First-principles data

We ran PBE+D3(BJ) on AlB3N4 in Imm2 and found that its calculated band gap is 3.0 eV.
Experimentally, LiCl (rock-salt, Fm-3m) has a band gap of 9.5 eV (approximate). When LiCl in P63mc is calculated with GW (G0W0 from PBE), the calculated band gap is 8.9 eV.
We ran HSE06@PBE on Cs2RbI3 in I4/mmm (+3% uniaxial strain parallel to [001]) and found that its calculated band gap is 4.8 eV.
We ran mBJ on Ge2HfN4 in R3m and found that its calculated band gap is 2.1 eV.